- TaNiSr$_{2}$O$_{6}$ (Fm$\bar{3}$m, No. 225), FM state: DFT (r2SCAN) a-axis length 7.842 Å, crystallographic density D$_{x}$ 7.037 g/cc, nearest-neighbor distance averaged over all atoms 2.116 Å
- ordered GaAs$_{0.5}$P$_{0.5}$ (Pmc2$_{1}$, No. 26): TPSS theoretical lowest direct band-gap energy E$_{dir}$ 1.055 eV; vs lab value: GaAs0.5P0.5 (alloy, F-43m): smallest direct gap = 2.04 eV (polycrystal, 1e+17 carriers per cm³, 300 K, electroreflectance)
- HfAg$_{3}$KTe$_{4}$ (P$\bar{4}$3m, No. 215): PET-MAD-S 1.6 (machine-learned potential) (remark: without LO-TO splitting) highest Γ-point phonon frequency 201 cm^-1
- Al$_{7}$P$_{3}$As$_{3}$Sb (Imm2, No. 44): DFT (r2SCAN) atomic volume 22.7 A^3/atom
- Cd$_{4}$Rh$_{3}$Ru$_{3}$Cr$_{2}$ (Pmmm, No. 47): MACE-MPA-0 (machine-learned potential) isotropic shear modulus μ (Hill approximation) 51.42 GPa, VRH-averaged elastic modulus E 138.0 GPa, VRH Poisson's ratio 0.342, polycrystalline longitudinal elastic wave velocity v$_{l}$ 4.566 km/s, v$_{t}$ (polycrystal) 2.240 km/s, Debye characteristic temperature from elastic data 298.8 K
- C$_{18}$H$_{4}$Cl$_{4}$As$_{4}$S$_{4}$ (P$\bar{1}$, No. 2), under 1 GPa pressure: rVV10 (remark: without LO-TO splitting) highest Γ-point phonon frequency 3116 cm^-1
- Nb8Fe (Fmmm), at 2 GPa: DFT (r2SCAN) DOS within ~0.2 eV of E$_{F}$ 0.963 states/eV per atom
- TlYB$_{2}$O$_{6}$ (R$\bar{3}$, No. 148): MACE-MPA-0+D3(BJ) (machine-learned potential) formation enthalpy -2.53 eV per atom
- ZrMo$_{5}$VN$_{7}$ (R3m, No. 160): DFT (r2SCAN) (remark: doubtful) atomic volume 10.4 A^3/atom
- C$_{4}$H$_{16}$B$_{5}$NO$_{11}$ (P1, No. 1), (001) in-plane biaxial strain of +1.5%: HSE12 (remark: doubtful) hole conductivity effective mass (directional harmonic mean) 7.601 m0
- CoZr$_{2}$As$_{2}$ (P6$_{3}$/mmc, No. 194): PET-OMat-S (machine-learned potential) lowest zone-center optical phonon frequency (negative if imaginary) -139.4 cm^-1
- V$_{2}$Ti$_{2}$CN$_{3}$ (Cmmm, No. 65), +2.4% strain applied along the [001] axis: DFT (r2SCAN) a-axis length 5.893 Å, b 8.347 Å, c 3.037 Å, crystallographic density D$_{x}$ 5.594 g/cc, nearest-neighbor distance averaged over all atoms 2.059 Å, minimum first-shell distance around Ti 2.071 Å
- MoV$_{2}$S$_{8}$ (Cmm2, No. 35): PBEsol+DMFT largest paramagnetic-state d-shell local moment at long times 0.121 μB, largest instantaneous d-electron local moment 1.738 μB, quasi-particle mass in units of the bare band mass 1.092
- BiLi$_{9}$Sb$_{2}$ (Immm, No. 71), +1.5% biaxial (001) strain at constant perpendicular cell length: DFT (LDA) hole conductivity effective mass (directional harmonic mean) 0.265 m0
- BeMnSe$_{2}$ (P$\bar{4}$m2, No. 115), ferromagnetic alignment: PBEsol+SOC (remark: doubtful: the gap is so narrow that the bands may be crossed or inverted) theoretical bandgap energy 0.07 eV
- CrMnB$_{4}$ (P6/mmm, No. 191): DFT (r2SCAN) (remark: doubtful) atomic volume 7.9 A^3/atom
- Hf3S4Te2 (P-3m1): MS-PBEl (remark: doubtful: it includes the strain energy of another functional's geometry) formation enthalpy -1.30 eV per atom
- Cd$_{2}$MgSSe$_{2}$ (Imm2, No. 44): MACE-MPA-0 (machine-learned potential) isotropic shear modulus μ (Hill approximation) 14.67 GPa, VRH-averaged elastic modulus E 39.63 GPa, VRH Poisson's ratio 0.351, polycrystalline longitudinal elastic wave velocity v$_{l}$ 3.822 km/s, v$_{t}$ (polycrystal) 1.832 km/s, Debye characteristic temperature from elastic data 202.4 K
- Cs2Eu2AsSb (P4mm): DFT-PBEsol maximum atom-resolved spin moment 6.627 μB
- Ru$_{4}$MnGe$_{3}$ (I4/mmm, No. 139): DFT-PBEsol a-axis length 4.221 Å, c 11.93 Å, crystallographic density D$_{x}$ 10.58 g/cc, nearest-neighbor distance averaged over all atoms 2.562 Å
- CrCaF$_{6}$ (R$\bar{3}$, No. 148): DFT-PBEsol v$_{t}$ (polycrystal) 2.206 km/s, Debye characteristic temperature from elastic data 281.9 K
- La$_{2}$SrS$_{2}$F$_{4}$ (I4/mmm, No. 139): PBEsol+D3 formation enthalpy -3.62 eV per atom
- Ni$_{4}$S (I$\bar{4}$2m, No. 121), fixed Pd$_{4}$S cell: PBEsol+DMFT largest paramagnetic-state d-shell local moment at long times 0.389 μB, largest instantaneous d-electron local moment 1.019 μB, quasi-particle mass in units of the bare band mass 2.742
- Ag2HgSiS4 (Pmn21), -4.5% biaxial strain in the (001) plane, other dimensions held: hybrid DFT (HSE06) strong-absorption edge at α = 10 × 10⁴ cm⁻¹ 3.442 eV, power reflection coefficient at 589 nm 19.69 %, refractive index at a wavelength of 589 nm 2.596, imaginary part of the refractive index at 589 nm 0.015, refractive index at a wavelength of 193 nm 2.532, imaginary part of the refractive index at 193 nm 1.378
- C$_{6}$H$_{9}$BrN$_{2}$S$_{2}$ (C2/c, No. 15): r2SCAN+rVV10 (remark: doubtful) hole conductivity effective mass (directional harmonic mean) 6.709 m0
- Sc$_{2}$Sr$_{2}$O$_{5}$ (P4/mmm, No. 123): PBEsol+U+SOC (remark: doubtful) hole conductivity effective mass (directional harmonic mean) 1.139 m0
- NiCo$_{2}$Fe$_{5}$ (P4/mmm, No. 123): DFT (r2SCAN) (remark: doubtful: it includes the strain energy of another functional's geometry) energy per atom referenced to the I4/mmm atomic arrangement -1.553 meV atom⁻¹
- La6C2InSb (Fm-3m): AM05 formation enthalpy -0.46 eV per atom
- Zr$_{2}$GeSiO$_{8}$ (I$\bar{4}$, No. 82): DFT (r2SCAN) atomic volume 10.2 A^3/atom
- CuCo$_{4}$Sr$_{2}$Sb$_{3}$ (P$\bar{4}$m2, No. 115): DFT (r2SCAN) crystallographic density D$_{x}$ 7.005 g/cc, nearest-neighbor distance averaged over all atoms 2.700 Å, a-axis length 4.370 Å, c 10.42 Å, mean first-shell distance ⟨R⟩ for the Co site 2.547 Å
- Hf4Ga2GeC (P-3m1), on the lattice of Ti4Ga2GeC: DFT-PBEsol DOS within ~0.2 eV of E$_{F}$ 0.497 states/eV per atom
- In3Ga4Sb4As3 (R3m), +1.2% biaxial strain in the (0001) plane: DFT-PBEsol atomic volume 29.0 A^3/atom